Computed values

PBE run on TlLu2SCl5 (P-1) finished: E_form = -1.96 eV/atom
r²SCAN+rVV10 run on K6Mg5(CO3)8 (R-3) finished: net magnetic moment μ = 0.00 μ_B/atom
evGW0 from PBE run on NaAlS2 (R-3m) finished: minimum direct band gap (evGW0) = 4.84 eV
r2SCAN run on MgIr (Pm-3m) finished: net magnetic moment μ = 0.00 μ_B/atom
r²SCAN+U run on LaWO3 (Pnma) finished: net magnetic moment μ = 0.00 μ_B/atom
r²SCAN+rVV10 run on TlCoBr3 (R-3c) finished: crystal density = 6.30 g/cc, energy relative to the most stable decomposition products = 42 meV atom⁻¹, cohesion energy = 3.08 eV/atom
r2SCAN run on KTlCl4 (I41/a) finished: crystal density = 3.47 g/cc, energy relative to the most stable decomposition products = -27 meV atom⁻¹, cohesion energy = 2.73 eV/atom
r2SCAN run on Ag3AsCl6 (C2/m) finished: average volume per atom = 25.2 A^3/atom
r²SCAN+rVV10 run on CaPt3P (P4/nmm) finished: crystal density = 12.53 g/cc, energy relative to the most stable decomposition products = -55 meV atom⁻¹, cohesion energy = 5.77 eV/atom, electronic density of states at the Fermi level N(EF) = 0.46 per eV per atom
r²SCAN+rVV10 run on RbMo2Br4Cl3 (P2/c) finished: average volume per atom = 27.6 A^3/atom
r2SCAN run on Lu2YFe3Al3 (R-3m) finished: maximum atomic magnetic moment μ_max = 2.69 μB, Js = 0.31 T, abs((N_↑ − N_↓)/(N_↑ + N_↓)) at EF = 14 %, min(E_non-FM) − EFM = -17 meV per magnetic atom
PBE run on W8AlGe (R-3m) finished: net magnetic moment μ = 0.00 μ_B/atom
r2SCAN run on PdPtSi (I-4m2) finished: crystal density = 11.89 g/cc, energy relative to the most stable decomposition products = 30 meV atom⁻¹, cohesion energy = 5.53 eV/atom, electronic density of states at the Fermi level N(EF) = 0.31 per eV per atom
r²SCAN+rVV10 run on SbAs2Te3I3 (C2/m) finished: E_form = -0.17 eV/atom
r2SCAN run on Rb2OsNbO6 (R-3m) finished: maximum atomic magnetic moment μ_max = 1.23 μB, Js = 0.00 T, min(E_non-FM) − EFM = -131 meV per magnetic atom
r²SCAN+rVV10 run on Rb3AlC8Cl6 (P1) finished: average volume per atom = 21.5 A^3/atom